Calculations on TiMnCo2Ir2Ga2 (No. 115) with r²SCAN + spin-orbit coupling yield a magnetic anisotropy constant of 0.12 MJ/m³ and a magnetic anisotropy energy of 0.026 meV per magnetic atom.